compound & system & functional & Ti-O distance (bond to the leaving group) [Å] & magnitude of the imaginary frequency [cm-1] \\
\hline
TS3 of aqueous Ti-O bond cleavage in Ti(OH)F2-OTi(OH)3 (a TiO2 cluster model) by H2O2 with its O-O bond intact & 3 further explicit waters, etchant at 1 mol/L, a path on which the metal first binds the new group; at this point: 2 H transfers & B3LYP-D4/C-PCM & 1.759 & 450 \\
fifth transition state in the aqueous cleavage of the Ti-O bond of TiF3-OSi(OH)3 (a cluster model of a silicate of Ti) by H2O2 (keeping its O-O bond) & 3 further explicit waters, etchant at 1 mol/L, a path on which the metal first binds the new group; at this point: Ti-O breaks & B3LYP-D4/C-PCM & 2.760 & 53 \\